crystal, case, theory, remark, result
"(Y, Nb)-codoped t-HfO2 (P42/nmc) with dopants on 12.5% and 12.5% of cation sites, respectively", "fully relaxed, single Hf24Y4Nb4O64 SQS", LDA, the same calculation in r2SCAN+rVV10 missed its lab check, energy relative to the polar o-phase (Pca2_1) 6.7 meV per formula unit
aqueous [TiO(H2PO4)2(H2O)3] complex, "distorted octahedral, singlet, ligand bound by 2 phosphoryl O, protonated at phosphoryl O ×4; ligand, in any protonation state: phosphate", ωB97M-V/SMD//B3LYP-D4 with no outer waters, -, IAO charge on Ti 1.40 e; mean q_IAO per H2PO4 ligand -0.58 e; average IAO charge per water ligand 0.13 e; IAO partial charge on the oxo oxygen -0.63 e; IAO partial charge of the most positively charged hydrogen atom 0.450 e
a-SiO2 with CH3 bonded to surface Si at 4.1 groups/nm², "C atom (in C2H4O2; bonded to 2 O and C, and to C of the surface) of reacted acetic acid (turned into C3H7O2 (with CH3 from the slab, on Si)), 0.69 nm⁻² coverage", HSE06 ΔSCF on r²SCAN+rVV10 geometries, "its lab check passed, but had no case like this; one small patch, and a learned potential made the glass; other products may be lower", "C 1s core-level binding energy (CLBE, from the surface's pre-adsorption vacuum level, aligned to one measured peak) 292.93 eV"
Σ21 (111) twist grain boundary in fcc Cu, -, PBEsol, the same calculation in r2SCAN missed its lab check, EGB 0.424 J/m^2